rutile TiO<sub>2</sub> (P4<sub>2</sub>/mnm), biaxially strained by +3% in the (001) plane / DFT-HSE06 / calculated minimum direct band gap: 3.339 eV [measured: unstrained TiO2 (rutile, P42/mnm): smallest direct gap 3.2 eV]
Pb<sub>2</sub>ZrRuO<sub>6</sub> (P4/mmm) / DFT-PBE / V/N: 13.7 Å3/atom